Calculated properties

Compound & Space group & System & expt. & Functional & Remark & Result \\
\hline
Sc2(HPO3)3 & Pnma & - & - & DD-RSH-CAM & - & computed band gap 8.90 eV \\
In24VAs7O56 & C2 & - & - & r2SCAN & - & energy of formation -1.73 eV per atom \\
AgZnGaS3 & Cm & (010) face & - & r2SCAN+rVV10 & - & semilocal electron affinity 4.39 eV; semilocal ionisation energy 5.67 eV \\
TaWSi4 & P4/mmm & (211) face & - & r2SCAN & - & work function 4.56 eV \\
CdSiAsP & I212121 & - & - & r2SCAN+rVV10 & - & bulk modulus 78 GPa \\
Ba9Y2Si6O24 & R-3 & - & - & r2SCAN+rVV10 & - & energy of formation -3.39 eV per atom \\
Cu8RhB8C31N32 & P1 & - & - & r2SCAN & the magnetic order is undecided & net moment 0.01 μB per atom \\
full-Heusler Rh2MnGe & - & - & saturation moment per atom = 1.07 μB (L2_1) & r2SCAN & - & net moment 1.25 μB per atom \\